Calculated properties

Formula, Symmetry, Functional, Root mean square displacement (RMSD) of Ag along the crystallographic a axis at 298 K [Å], b-axis RMS displacement of Ag at 298 K [Å], rms displacement of Ag along c at 298 K [Å], Root mean square displacement (RMSD) of F along the crystallographic a axis at 298 K [Å], b-axis RMS displacement of F at 298 K [Å], rms displacement of F along c at 298 K [Å]
silver(II) fluoride, Pbcn, r²SCAN+rVV10, 0.114, 0.110, 0.086, 0.139, 0.133, 0.115